Calculated properties

a-InGaZnO (In:Ga:Zn = 1:3:6), O atom (bonded to 1 In and 3 Zn; 3.49 Å from the defect) at an O vacancy (charge 0; the missing O was bonded to 2 Ga and 2 Zn; nearest metals Ga at 1.4 Å, Ga at 1.6 Å, Zn at 2.1 Å, Zn at 2.5 Å and Zn at 3.3 Å) by r2SCAN (remark: such values missed their lab check; a learned potential made the glass) → ¹⁷O QCC (C_Q) 2.32 MHz, electric-field-gradient (EFG) asymmetry η 0.86
C (Fd-3m, No. 227), substitutional Se (Se_C), charge +2, no free-carrier scattering, 1e20 defects/cm³ by PBEsol (partly with r2SCAN force constants) + T-matrix and Boltzmann transport (remark: the same calculation in r2SCAN missed its lab check on dopants that give free carriers; from a small supercell, whose images affect the defect strongly) → average phonon-defect relaxation rate 1/τ at 4 THz, force-constant change only 0.069 ns⁻¹, average phonon-defect relaxation rate 1/τ at 6 THz, force-constant change only 0.38 ns⁻¹, average phonon-defect relaxation rate 1/τ at 8 THz, force-constant change only 1.3 ns⁻¹, average phonon-defect relaxation rate 1/τ at 12 THz, force-constant change only 9.4 ns⁻¹, average phonon-defect relaxation rate 1/τ at 16 THz, force-constant change only 67 ns⁻¹, average phonon-defect relaxation rate 1/τ at 24 THz, force-constant change only 54 ns⁻¹